{"formula": "Ge(100)-2×1 with both atoms of every dimer capped by a single H", "case": "reaction Ge-H* + SiMe3(NMe2) → Ge-NMe2* + SiHMe3 (ligand's swap with surface hydrogen), cell cross-section 1.28 nm² parallel to the surface", "xc": "r2SCAN+rVV10", "Ge-N bond length of the newly formed bond in the product [angstrom]": 1.86}
{"formula": "amorphous Si2N2O with 1.7 NH2, 3.4 OH and 3.4 NH per nm²", "case": "reaction N-H* + Ge2H6 → N-GeH2(GeH3)* + H2, 1.18 nm² cell", "xc": "r2SCAN+rVV10", "remark": "its edge-sharing tetrahedra may be unusually reactive; one patch of a glass that a learned potential made; the slab has a lower form", "length of the new Ge-N bond in the product [angstrom]": 1.85}